DFT results

The full screw dislocation in cubic In1 P1 [#216] (Burgers vector 1/2⟨110⟩, line along ⟨110⟩, core structure: shuffle set, in the middle of a six-membered ring, dipole array with cores 20 Å apart) was studied in HSE06 on r2SCAN geometries (remark: not checked against measurements), where its total dislocation energy per unit length, core plus elastic equals 0.706 eV/Å.